Computed values

Q: What does LAK on r2SCAN geometries give for an O atom (bonded to 1 In, 2 Ga and 1 Zn; 3.92 Å from the defect) at an O vacancy holding one H (charge +1; as H on metal; the missing O was bonded to 2 In and 1 Zn; nearest metals In at 2.1 Å, In at 2.1 Å, Zn at 2.7 Å, Zn at 3.6 Å and Zn at 3.6 Å) in low-density a-InGaZnO$_{4}$ model with ρ = 5.53 g·cm⁻³ (remark: such values missed their lab check; a learned potential made the glass)?
A: The quadrupole coupling C_Q of ¹⁷O is 3.80 MHz.